Simulation summary

Within LAK on r2SCAN geometries, an In atom (bonded to 5 O and 1 H; to 5 O without the defect; 1.98 Å from the defect) at an O vacancy with one H 4.1 Å away (charge +1; as H on metal; the missing O was bonded to 4 In; the metals nearest to the vacant site are In at 2.2 Å, In at 2.3 Å, In at 2.5 Å, In at 2.7 Å and Zn at 2.9 Å) in a-In-Zn-O (cation ratio In:Zn = 5:1) (remark: such values missed their lab check, which had only other elements; a learned potential made the glass; the sign means little, as η is near 1) is found to have a ¹¹⁵In quadrupolar coupling constant C_Q of 225 MHz.
An In atom (bonded to 6 O; 3.37 Å from the defect) at interstitial H (charge +1; as a hydroxyl; nearest metals In at 2.5 Å, In at 2.6 Å, In at 2.6 Å, In at 3.0 Å and In at 3.4 Å) in amorphous In₂O₃ (a-In₂O₃) was studied in r²SCAN (remark: such values missed their lab check, which had only other elements; a learned potential made the glass; the sign means little, as η is near 1), where its ¹¹⁵In quadrupolar coupling constant C_Q equals 125 MHz and its asymmetry parameter η of the electric field gradient tensor equals 0.95.
Within r²SCAN, an In atom (bonded to 5 O; to 6 O without the defect; 2.69 Å from the defect) at an O vacancy holding two H (charge +2; as one H on metal and a hydroxyl; the missing O was bonded to 2 In, 1 Ga and 1 Zn; nearest metals Zn at 1.8 Å, Ga at 1.9 Å, In at 2.8 Å, In at 2.8 Å and In at 3.2 Å) in a-InGaZnO (In:Ga:Zn = 3:2:1) (remark: such values missed their lab check, which had only other elements; a learned potential made the glass; the sign means little, as η is near 1) is found to have a ¹¹⁵In quadrupolar coupling constant C_Q of -151 MHz and an asymmetry parameter η of the electric field gradient tensor of 0.92.
Within HSE06 on r2SCAN geometries, an In atom (bonded to 6 O; 3.08 Å from the defect) at interstitial H (charge -1; as H on metal; nearest metals Zn at 1.6 Å, In at 2.2 Å, Zn at 2.4 Å, In at 3.1 Å and Zn at 3.1 Å) in a-In-Zn-O (cation ratio In:Zn = 1:2) (remark: such values missed their lab check, which had only other elements; a learned potential made the glass; usually not the lowest form at this charge) is found to have a ¹¹⁵In quadrupolar coupling constant C_Q of 204 MHz.